Calculations on SnPbSeTe in Pmn2_1, No. 31 (under 1.5 GPa pressure) with DFT (PBE) yield a m_e* of 0.19 m_0. Calculations on Sr2ZrSnO6 in I4/m, No. 87 with DFT (PBEsol) yield a m_e* of 0.51 m_0. Calculations on Cu3In2AlO6 in C2/m (+1.5% uniaxial strain along [001]) with PBEsol+D3 yield a m_e* of 0.48 m_0. Calculations on HgP4 in P2_1/c, No. 14 with DFT-LDA (remark: doubtful) yield a m_e* of 0.25 m_0. Calculations on KCO2 in Pbam, No. 55 (shear strain of +4.5% between the [010] and [001] directions) with revPBE yield a m_e* of 1.72 m_0. With r2SCAN meta-GGA, we obtain for MgWO4 in I4_1/amd, No. 141 a m_e* of 1.67 m_0. With DFT (PBE), we obtain for Pb2HfZrO6 in R3m, No. 160 (under 6 GPa pressure) a m_e* of 0.34 m_0. With DFT (PBE), we obtain for GaAlBN3 in P3m1, No. 156 a m_e* of 0.41 m_0. Calculations on SnHfSi2O8 in Pm, No. 6 with TPSS yield a m_e* of 0.48 m_0. With RPBE, we obtain for CuGaSSe in Cc, No. 9 ((100) biaxial strain, ε_∥ = +2.4%, ε_⊥ = 0) (remark: doubtful: the gap is so narrow that the bands may be inverted) a m_e* of 0.07 m_0. With DFT (PBEsol), we obtain for Ga7P4As3 in R3, No. 146 a m_e* of 0.07 m_0. Calculations on PbZrO3 in P4mm, No. 99 with DFT (PBE) yield a m_e* of 0.32 m_0. With RPBE, we obtain for GeSc2Se2Te2 in Imm2, No. 44 a m_e* of 0.46 m_0. With DFT (PBEsol), we obtain for Sc2MgCdAl2O8 in Pm, No. 6 (constrained to the Sc2MgCdGa2O8 lattice) a m_e* of 0.43 m_0. With LDA+U, we obtain for ordered Sn0.5Si0.5O2 in P6_3mc, No. 186 (constrained to the GeSiO4 lattice) (remark: doubtful: this method may have relaxed the cell to another structure than the given one) a m_e* of 0.92 m_0. With r2SCAN meta-GGA, we obtain for Y2ZnP2Br2 in R3m (on the lattice of Y2CdP2Br2) a m_e* of 0.27 m_0.